Simulation summary

Task: estimate the r2SCAN meta-GGA result for ScTh [P4/mmm, No. 123] (remark: doubtful: the cell and its end members may not have kept one structure).
Answer: mixing enthalpy (reference states: Th and Sc, both in space group Fm-3m) -10.32 meV atom⁻¹